With PET-MAD, anharmonic (SCPH), on a structure that the potential relaxed and DFT didn't, we obtain for orthorhombic ZnBePBr [I212121] (temperature: 300) a static ω_min in the supercell (SCPH, ML potential, T = 300 K) of -100 cm⁻¹, a SCPH static frequency of the lowest cell-doubling phonon at 300 K with an MLIP of -100 cm⁻¹, a static frequency of the lowest-lying zone-centre optic mode, provided it is polar, at 300 K by SCPH with a machine-learning interatomic potential of -87 cm⁻¹ and a lattice anharmonicity σ from SCPH calculations at 300 K with a machine-learned force field of 0.35.